Simulation summary

Zr4CoBi2 in I4/mcm was studied in r2SCAN, where its unscreened Drude plasma frequency ħω_p equals 1.89 eV, its lowest of the three principal unscreened plasma energies equals 1.44 eV, its lowest plasmon energy equals 16.78 eV, its total solar absorptance of an opaque surface equals 48 %, its visible transmittance T_vis at a film thickness of 10 nm equals 23 % and its width of the hyperbolic region equals 0.00 eV. Th6Mn23 in Fm-3m was studied in r2SCAN, where its G equals 52.2 GPa, its Young's modulus (Y) equals 125 GPa, its transverse contraction ratio equals 0.19, its calculated density equals 8.30 g/cm³, its modulus of hydrostatic compression equals 68.0 GPa and its universal anisotropy index A^U equals 0.00.